According to DFT (r2SCAN), tetragonal MnCoGa₂ (I4/mmm, no. 139) has a maximum local spin magnetic moment μ_spin within a sphere of 3.50 Bohr magnetons.
At the DFT (r2SCAN) level, monoclinic ScTi₂S₄ (C2/m, no. 12) shows a maximum local spin magnetic moment μ_spin within a sphere of 0.48 Bohr magnetons.
At the DFT (r2SCAN) level, TaCr3Al2C2 (P3m1) shows a maximum local spin magnetic moment μ_spin within a sphere of 1.53 Bohr magnetons.
At the DFT (r2SCAN) level, Gd4Al4O11 (P1) shows a maximum local spin magnetic moment μ_spin within a sphere of 6.87 Bohr magnetons.